ZnTe:Li ([Li] = 10^18.3 cm⁻³, growth temperature 1000 °C, anion share 1) / VASP (PBEsol with hybrid band edges) (remark: in holes, at the solubility limit) / log10 of the doping limit per cm³ 18.93